First-principles data

Calculations on a free-standing (101) slab of polar orthorhombic (Pca21) Hf0.5Zr0.5O2 with 8 cation layers (polar axis along c, alternating Hf/Zr layers, 1 OH⁻ added to the positive face and 1 H⁺ to the negative face per 1×2 cell (74 Å²)) with r2SCAN+rVV10 (remark: not checked against measurements; includes the effect of the field from its faces' net charge) yield a surface excess stress per side of the slab, parallel to the 5.04 Å cell axis (negative if compressive) of -1.14 N/m, a half the slab's total excess 2D stress perpendicular to the 5.04 Å lattice vector (tensile positive) of 3.37 N/m and an unsigned excess shear stress τ per film face along the cell's 5.04 Å side of 0.29 N/m.
With r2SCAN+rVV10, we obtain for a free-standing (001) slab of tetragonal (P42/nmc) HfO2 with 4 cation layers (indices w.r.t. 3.6×3.6×5.2 Å cell, O swapped for 2 F on both sides, 2× per side per 25 Å²) (remark: not checked against measurements; the film left that phase as it relaxed, and what it became depends on the search) a surface excess stress per side of the slab, parallel to the 5.04 Å cell axis (negative if compressive) of -1.40 N/m, a half the slab's total excess 2D stress perpendicular to the 5.04 Å lattice vector (tensile positive) of 1.81 N/m and an unsigned excess shear stress τ per film face along the cell's 5.04 Å side of 0.02 N/m.